Calculated properties

When an Al–Ga defect pair (AlHf–GaHf) in ordered Hf0.5Zr0.5O2 in No. 7 (polar orthorhombic phase, Hf and Zr in alternate (001) planes, charge -1, spin 1/2, about C1 symmetry, nucleus: Zr with 7 O at 2.05 to 2.34 Å, 3.5 Å from the atom with the most spin) is calculated with HSE06 (remark: this charge is never the stable one; the isotropic part is numerically unsure by about 3 MHz; the isotropic part lacks core polarization), the principal ⁹¹Zr hyperfine value (smallest in size) is 2.35 MHz, the principal ⁹¹Zr hyperfine value (middle in size) is 3.19 MHz and the principal ⁹¹Zr hyperfine value (largest in size) is 3.57 MHz.

When a La–Nb defect pair (LaZr–NbZr) in m-zirconium(IV) oxide (charge +1, spin 1/2, about C1 symmetry, nucleus: Zr with 7 O at 2.01 to 2.50 Å, 2.21 Å from the atom with the most spin) is calculated with HSE06 (remark: a lower, rearranged state exists; the isotropic part is numerically unsure by about 3 MHz; the isotropic part lacks core polarization), the principal ⁹¹Zr hyperfine value (smallest in size) is 14.4 MHz, the principal ⁹¹Zr hyperfine value (middle in size) is 16.7 MHz and the principal ⁹¹Zr hyperfine value (largest in size) is 18.1 MHz.